a-Al2O3 with an OH site density of 7.2 sites/nm², reaction O-[C3H9Si]* + WOCl4 → O-WCl4(O[C3H9Si])* at a full inhibitor layer of (dimethylamino)trimethylsilane (bound by SiMe3(NMe2) + H* → SiC3H9* + C2H7N; 2.7 per nm²), A = 1.11 nm², P = 10 Pa / transition-state theory on r²SCAN+rVV10 (remark: not checked against measurements; one patch of a glass that a learned potential made; the product can fall back, so it assumes a further step that takes 1 s; the slab has a lower form; with estimated vibrations) / log10 of the net rate per site in s⁻¹, ignoring competing reactions (250 °C) -9.9 / log10 of the net rate per site in s⁻¹, ignoring competing reactions (400 °C) -8.3 / log10 of the net rate per site in s⁻¹, ignoring competing reactions (550 °C) -9.1